DFT results

Compound; Case; Theory; Remark; Result
hydroxylated (-111) face of monoclinic-phase HfO2 bearing 2.3 terminal and 2.3 bridging OH groups per square nanometer; "surface Hf atom (bonded to 6 O and H, and to C of the adsorbate; 1.8 Å below the adsorbate-free surface's top heavy atom) beside intact adsorbed AlMe2(OiPr), surface concentration Γ = 0.76 nm⁻²"; PBEsol ΔSCF on r²SCAN+rVV10 geometries; "its lab check passed, but had no case like this; less sure for a transition metal in a compound"; Hf 4f7/2 binding energy shift relative to the substrate peak 0.08 eV
α-cristobalite SiO2 (101) with silanol number α_OH = 4.9 nm⁻² (single silanols); "N atom (in C8H12HfNO2; bonded to 2 C and Hf) of the adsorbed product of the step O-Hf(C5H5)(NMe2)2* + HCOOH → O-Hf(C5H5)(NMe2)(O2CH)* + HNMe2 (earlier: HfCp(NMe2)3 binds at O-H and loses NMe2 as HNMe2), surface concentration Γ = 0.61 nm⁻²"; HSE06 ΔSCF on r²SCAN+rVV10 geometries; "its lab check passed, but had no case like this; the product may have lower forms"; N 1s binding energy (referenced to the vacuum level of the adsorbate-free surface, calibrated to one measured line) 403.19 eV